Simulation summary

At the r²SCAN ΔSCF level, the P_In–Sn_In center in ZB InP (charge +1, atom: P with 3 P at 2.24 Å, part of the defect) (remark: such values missed their lab check, which had only other elements; one k-point can split like atoms by about 0.3 eV) shows a core-level P 2p binding-energy shift (relative to the perfect crystal) of 1.89 eV, an initial-state part of the P 2p shift (relative to the perfect crystal) of 1.72 eV and a final-state (screening) part of the P 2p shift (relative to the perfect crystal) of 0.17 eV.
At the HSE06 ΔSCF on r²SCAN geometries level, the P_Si–Ti_Hf center in HfSiO4 (I41/amd) (charge +1, atom: P with 4 O at 1.53 to 1.55 Å, part of the defect) (remark: such values missed their lab check, which had only other elements) shows a core-level P 2p binding-energy shift (relative to P on Si's site at charge +1) of -0.21 eV.